Computed values

1. NiPt₂Ge₃ (C2/m, #12): r2SCAN n(Ni 3d) per atom summed over filled states 8.9, mean energy of the filled nickel 3d states measured from the Fermi level -2.31 eV, n(Pt 5d) per atom summed over filled states 8.9, mean energy of the filled platinum 5d states measured from the Fermi level -4.29 eV, n(Ge 4s) per atom summed over filled states 1.5, mean energy of the filled germanium 4s states measured from the Fermi level -9.13 eV
2. Mg3Rh2Pd (P4/mmm): r2SCAN n(Rh 4d) per atom summed over filled states 8.9, mean energy of the filled rhodium 4d states measured from the Fermi level -1.73 eV, n(Pd 4d) per atom summed over filled states 9.7, mean energy of the filled palladium 4d states measured from the Fermi level -2.98 eV
3. Pb₂O₃ (Cmcm, #63): r2SCAN+rVV10 n(Pb 6s) per atom summed over filled states 1.4, band center ε_6s − E_VBM of occupied Pb states -6.32 eV, n(Pb 6p) per atom summed over filled states 0.9, band center ε_6p − E_VBM of occupied Pb states -3.36 eV, n(O 2p) per atom summed over filled states 4.9, band center ε_2p − E_VBM of occupied O states -2.39 eV
4. Hg₄OF₆ (P6₃mc, #186): r2SCAN n(Hg 5d) per atom summed over filled states 9.9, band center ε_5d − E_VBM of occupied Hg states -4.11 eV, n(O 2p) per atom summed over filled states 5.1, band center ε_2p − E_VBM of occupied O states -2.61 eV, n(F 2p) per atom summed over filled states 5.7, band center ε_2p − E_VBM of occupied F states -2.64 eV
5. NiPaSn2S5 (Cmc21): r2SCAN+rVV10 n(Ni 3d) per atom summed over filled states 8.7, band center ε_3d − E_VBM of occupied Ni states -1.90 eV, n(Pa 6d) per atom summed over filled states 2.8, n(Pa 5f) per atom summed over filled states 1.7, band center ε_5f − E_VBM of occupied Pa states -2.13 eV, n(Sn 5s) per atom summed over filled states 1.8
6. CrMn₂AlC (P4/mmm, #123): r2SCAN n(Cr 3d) per atom summed over filled states 5.2, mean energy of the filled chromium 3d states measured from the Fermi level -1.86 eV, n(Mn 3d) per atom summed over filled states 5.6, mean energy of the filled manganese 3d states measured from the Fermi level -2.71 eV, n(Al 3p) per atom summed over filled states 2.5, mean energy of the filled aluminum 3p states measured from the Fermi level -3.08 eV
7. Ba₂Al₂Sb₃ (C2/m, #12): r2SCAN+rVV10 n(Ba 5p) per atom summed over filled states 6.0, mean energy of the filled barium 5p states measured from the Fermi level -14.12 eV, n(Al 3p) per atom summed over filled states 2.0, n(Sb 5s) per atom summed over filled states 1.6, mean energy of the filled antimony 5s states measured from the Fermi level -9.39 eV, n(Sb 5p) per atom summed over filled states 4.1
8. C₅H₁₂N₂S (C2/c, #15): r2SCAN+rVV10 n(S 3p) per atom summed over filled states 4.5, band center ε_3p − E_VBM of occupied S states -1.47 eV
9. Y8P3OS4 (R-3m): r2SCAN n(Y 4d) per atom summed over filled states 1.9, mean energy of the filled yttrium 4d states measured from the Fermi level -3.65 eV, n(P 3p) per atom summed over filled states 3.9, mean energy of the filled phosphorus 3p states measured from the Fermi level -3.55 eV, n(O 2p) per atom summed over filled states 5.0, mean energy of the filled oxygen 2p states measured from the Fermi level -5.40 eV
10. Sc₃GaAl₃ (Imm2, #44): r2SCAN n(Sc 3d) per atom summed over filled states 1.9, mean energy of the filled scandium 3d states measured from the Fermi level -1.47 eV, n(Ga 4s) per atom summed over filled states 1.0, mean energy of the filled gallium 4s states measured from the Fermi level -7.15 eV, n(Ga 4p) per atom summed over filled states 2.4, mean energy of the filled gallium 4p states measured from the Fermi level -3.19 eV
11. K₂CeSe₃ (C2/m, #12): r2SCAN+rVV10 n(K 3p) per atom summed over filled states 6.0, band center ε_3p − E_VBM of occupied K states -12.61 eV, n(Ce 5d) per atom summed over filled states 2.1, n(Ce 4f) per atom summed over filled states 1.0, band center ε_4f − E_VBM of occupied Ce states -0.32 eV, n(Se 4p) per atom summed over filled states 4.8
12. La₂Au₉Zn₃ (C222, #21): r2SCAN n(La 5d) per atom summed over filled states 2.4, mean energy of the filled lanthanum 5d states measured from the Fermi level -3.26 eV, n(La 4f) per atom summed over filled states 0.2, mean energy of the filled lanthanum 4f states measured from the Fermi level -2.84 eV, n(Au 5d) per atom summed over filled states 9.7, mean energy of the filled gold 5d states measured from the Fermi level -4.75 eV
13. Ba₂AlGe (P2₁/m, #11): r2SCAN n(Ge 4p) per atom summed over filled states 3.8, mean energy of the filled germanium 4p states measured from the Fermi level -1.81 eV
14. Sr₃Ag₂Zn₂ (C2/m, #12): r2SCAN n(Ag 4d) per atom summed over filled states 9.9, mean energy of the filled silver 4d states measured from the Fermi level -5.00 eV, n(Zn 3d) per atom summed over filled states 10, mean energy of the filled zinc 3d states measured from the Fermi level -7.48 eV
15. MoFeSi (Pnma, #62): r2SCAN n(Mo 4d) per atom summed over filled states 5.5, mean energy of the filled molybdenum 4d states measured from the Fermi level -3.01 eV, n(Fe 3d) per atom summed over filled states 6.8, mean energy of the filled iron 3d states measured from the Fermi level -3.02 eV, n(Si 3p) per atom summed over filled states 2.9, mean energy of the filled silicon 3p states measured from the Fermi level -4.52 eV
16. In2PuCl6 (P21/c): r2SCAN+U n(In 5s) per atom summed over filled states 1.9, band center ε_5s − E_VBM of occupied In states -1.57 eV, n(In 5p) per atom summed over filled states 0.7, n(Pu 6d) per atom summed over filled states 2.2, n(Pu 5f) per atom summed over filled states 4.8, band center ε_5f − E_VBM of occupied Pu states -2.29 eV
17. Pt₇Cu₂ (P3̄1m, #162): r2SCAN n(Pt 5d) per atom summed over filled states 9.0, mean energy of the filled platinum 5d states measured from the Fermi level -3.36 eV, n(Cu 3d) per atom summed over filled states 9.8, mean energy of the filled copper 3d states measured from the Fermi level -2.10 eV
18. FePt₂ (Immm, #71): r2SCAN n(Fe 3d) per atom summed over filled states 6.4, mean energy of the filled iron 3d states measured from the Fermi level -3.59 eV, n(Pt 5d) per atom summed over filled states 9.0, mean energy of the filled platinum 5d states measured from the Fermi level -3.44 eV
19. Ti₄C₂AsTe (P6̄m2, #187): r2SCAN n(As 4p) per atom summed over filled states 3.8, mean energy of the filled arsenic 4p states measured from the Fermi level -3.11 eV, n(Te 5s) per atom summed over filled states 1.7, mean energy of the filled tellurium 5s states measured from the Fermi level -12.65 eV, n(Te 5p) per atom summed over filled states 4.4, mean energy of the filled tellurium 5p states measured from the Fermi level -4.43 eV
20. Ag₂Cr₂TiS₆ (P3̄1m, #162): r2SCAN n(Ag 4d) per atom summed over filled states 9.8, band center ε_4d − E_VBM of occupied Ag states -3.55 eV, n(Cr 3d) per atom summed over filled states 4.7, band center ε_3d − E_VBM of occupied Cr states -2.39 eV, n(Ti 3d) per atom summed over filled states 2.6, band center ε_3d − E_VBM of occupied Ti states -3.29 eV
21. Sr₂Ag₂In (P4/mbm, #127): r2SCAN n(Ag 4d) per atom summed over filled states 9.9, mean energy of the filled silver 4d states measured from the Fermi level -5.06 eV, n(In 5s) per atom summed over filled states 1.7, mean energy of the filled indium 5s states measured from the Fermi level -5.07 eV, n(In 5p) per atom summed over filled states 2.9, mean energy of the filled indium 5p states measured from the Fermi level -1.34 eV
22. LaCoGa₂ (Cmcm, #63): r2SCAN n(La 5d) per atom summed over filled states 2.2, mean energy of the filled lanthanum 5d states measured from the Fermi level -2.68 eV, n(La 4f) per atom summed over filled states 0.2, mean energy of the filled lanthanum 4f states measured from the Fermi level -1.52 eV, n(Co 3d) per atom summed over filled states 8.0, mean energy of the filled cobalt 3d states measured from the Fermi level -1.55 eV
23. K3La2AcS6 (C2/m): r2SCAN+rVV10 n(K 3p) per atom summed over filled states 6.0, band center ε_3p − E_VBM of occupied K states -12.34 eV, n(La 5d) per atom summed over filled states 1.7, n(La 4f) per atom summed over filled states 0.2, band center ε_4f − E_VBM of occupied La states -0.48 eV, n(Ac 6d) per atom summed over filled states 1.8
24. BOF (Cm): r2SCAN+rVV10 n(B 2p) per atom summed over filled states 1.0, band center ε_2p − E_VBM of occupied B states -4.20 eV, n(O 2p) per atom summed over filled states 4.9, band center ε_2p − E_VBM of occupied O states -2.33 eV, n(F 2p) per atom summed over filled states 5.5, band center ε_2p − E_VBM of occupied F states -3.00 eV